DFT results

## TaNbN2 [P-62m], neutral N vacancy (V_N), 36-atom cell, chemical potentials of the pure elements
PET-OMat-S (machine-learned potential) results
formation energy: 3.78 eV

## Ni2Au3CuSn6 [P-3m1], neutral Cu-on-Sn antisite (Cu_Sn) (site 2 of 3), 36-atom cell, chemical potentials of the pure elements
DFT (PBEsol) results
formation energy: 1.38 eV

## CaB2SnO6 [R-3], neutral B vacancy (V_B), 40-atom cell, chemical potentials of the pure elements
MS0 results
remark: doubtful: it includes the strain energy of another functional's geometry
formation energy: 9.96 eV

## BaRu2BP [I4mm], neutral Ba vacancy (V_Ba), 25-atom cell, chemical potentials of the pure elements
r2SCAN+SOC results
remark: doubtful: it includes the strain energy of another functional's geometry
formation energy: 3.37 eV

## Ga8P6AsSb [Amm2], neutral P vacancy (V_P) (site 2 of 3), 32-atom cell, chemical potentials of the pure elements
PET-OMAD-S+D3(BJ) (machine-learned potential) results
formation energy: 3.40 eV

## HfNbCSn [P-3m1], neutral Hf vacancy (V_Hf), 32-atom cell, chemical potentials of the pure elements
AM05 results
remark: doubtful: it includes the strain energy of another functional's geometry
formation energy: 4.43 eV

## LaCrF6 [Fm-3m], neutral Cu at an interstitial site (Cu_i), 32-atom cell, chemical potentials of the pure elements
DFT-LDA results
remark: doubtful: it includes the strain energy of another functional's geometry
formation energy: 3.76 eV

## Pt5Cu3 [R-3m], neutral Cu vacancy (V_Cu), Cu-rich limit, 32-atom supercell
DFT (PBEsol) results
remark: doubtful
formation energy: 1.36 eV